Compound; Space group; Theory; Result
Sc2RuNi; P4/mmm; vdW-DF-cx; DOS near EF (about ±0.2 eV) 0.415 states/eV per atom
SrCaMn4P4; Cmmm; GGA-PBEsol; net spin moment 0.48 μB/atom